Formula & Theory & First product's Hirshfeld charge on scandium [e] & r(O–H) for the bond formed in the second product [Å] & Mayer's bond order for the new oxygen-hydrogen bond in the second-listed product & q(O) (Hirshfeld, second product) [e] \\
\hline
gas-phase abstraction from the scandium complex Sc(N(CH$_{3}$)$_{2}$)3 by O, yielding Sc(CH$_{3}$NCH$_{2}$)(N(CH$_{3}$)$_{2}$)2 and OH & ωB97X-D3(BJ) & 0.60 & 0.98 & 0.99 & -0.17 \\